DFT results

Within r2SCAN+U+rVV10, Tl2FeSnCl6 (P-1) is found to have an average Tl Bader charge of 0.78 e, an average Fe Bader charge of 1.36 e, an average Sn Bader charge of 1.37 e and an average Cl Bader charge of -0.72 e. inverse perovskite Pr3InN was studied in r2SCAN+rVV10, where its average Pr Bader charge equals 1.29 e, its average In Bader charge equals -1.95 e and its average N Bader charge equals -1.91 e. orthorhombic BaEu2ZnO5 (barium europium zinc oxide) (Pnma) was studied in r2SCAN, where its average Ba Bader charge equals 1.55 e, its average Eu Bader charge equals 2.02 e, its average Zn Bader charge equals 1.24 e and its average O Bader charge equals -1.37 e. Within r2SCAN, tetragonal MgPtZn2 intermetallic (I4/mmm) is found to have an average Mg Bader charge of 1.61 e, an average Pt Bader charge of -1.67 e and an average Zn Bader charge of 0.03 e. monoclinic Pb2CdO2IBr (Cm) was studied in r2SCAN+rVV10, where its average Pb Bader charge equals 1.28 e, its average Cd Bader charge equals 1.13 e, its average O Bader charge equals -1.23 e, its average I Bader charge equals -0.57 e and its average Br Bader charge equals -0.66 e. monoclinic Sc4Nb2Ga3N3 (scandium niobium gallium nitride) (C2/c) was studied in r2SCAN, where its average Sc Bader charge equals 1.61 e, its average Nb Bader charge equals 1.18 e, its average Ga Bader charge equals -1.06 e and its average N Bader charge equals -1.88 e. tetragonal NbRu was studied in r2SCAN, where its average Nb Bader charge equals 1.14 e and its average Ru Bader charge equals -1.14 e. NaLiIrCl6 (P-31c) was studied in r2SCAN, where its average Na Bader charge equals 0.89 e, its average Li Bader charge equals 0.91 e, its average Ir Bader charge equals 1.27 e and its average Cl Bader charge equals -0.51 e.